{"compound": "beta-gallia", "system": "complex formed by substitutional lithium on the gallium site and substitutional fluorine on the oxygen site (Li(Ga)–F(O)), charge +2, spin 3/2, on the Ga site with 4 O at a mean 1.84 Å and the O site with 4 Ga at a mean 2.01 Å, about Cs symmetry", "method": "PBEsol on HSE06 geometries", "remark": "the ground state is unsure", "total spin-up minus spin-down population of the F atoms [electrons]": 0.00, "total spin-up minus spin-down population of the Ga atoms [electrons]": -0.05, "total spin-up minus spin-down population of the Li atoms [electrons]": -0.01, "total spin-up minus spin-down population of the O atoms [electrons]": 3.05}